Calculated properties

DD-PBE0 gives N_O in a-In₂O₃ (O site originally coordinated by four In atoms at 2.09, 2.14, 2.21 and 2.27 Å) (remark: a learned potential made the glass; not checked against measurements, and a related check on crystals missed; one site in one model) a ΔE for filling V_O with ½N₂ (q = 0 → -1, EF = E_CBM, negative if favorable) of 0.98 eV and a ΔE for filling V_O with ½N₂ (q = +2 → -1, EF = E_CBM, negative if favorable) of 1.02 eV.